Computed values

Task: estimate the transition-state theory on ωB97M-V//r2SCAN+rVV10 result for the reaction O-H* + Si3H8 → O-SiH(SiH3)2* + H2 on amorphous SiO2 with 4.1 OH/nm² (in-plane cell area 1.45 nm², pressure of the gas 10 Pa) (remark: r2SCAN+rVV10 missed its lab check on sticking probabilities; one patch of a glass that a learned potential made; the slab has a lower form).
Answer: activation energy of the reaction from the adsorbed state, from the local Arrhenius slope at 250 °C 1.75 eV, base-10 logarithm of the unimolecular rate constant from the adsorbed state in s⁻¹ at 250 °C -5.1, log10 of the backward rate constant (s⁻¹) at 250 °C -12.2 and log10 of the reactive sticking coefficient at 250 °C -16.3